Simulation summary

crystal & space group & theory & D(E) averaged from about 0.2 eV below to about 0.2 eV above E$_{F}$ [states/eV per atom] \\
\hline
CGe$_{6}$Si & P3m1, no. 156 & PBEsol & 0.127 \\
HfZr$_{4}$Cu & P4/mmm, no. 123 & LAK & 1.043 \\
In2Ag2SnSb & P4mm & HSE06 & 0.304 \\
CuAl3 & P4/nmm & PBEsol & 0.336 \\